Calculated properties

HfB2O5 (space group I41/amd, tetragonal)
functional: harmonic phonons in HSE06 (as a correction to r2SCAN's)
highest zone-centre mode wavenumber from HSE06 neglecting LO/TO splitting: 1550 cm-1
largest imaginary phonon frequency (HSE06, given as negative, 0 if none): -108 cm-1
wavenumber of the lowest-lying q = 0 optical phonon at the HSE06 level (negative for an unstable mode): -105 cm-1
minimum phonon frequency over cell-doubling q-points from HSE06 (negative values denote imaginary frequencies): -108 cm-1
highest phonon wavenumber from the HSE06 hybrid functional: 1715 cm-1